{"compound": "CuTa3O8 (copper tantalum oxide)", "space_group": "Pmmn, No. 59", "system": "on the lattice of NaTa3O8", "method": "DFT-PBEsol", "mean distance to the nearest neighbour [Å]": 1.885, "mean distance from the Cu site to its 5 nearest neighbours [Å]": 2.408}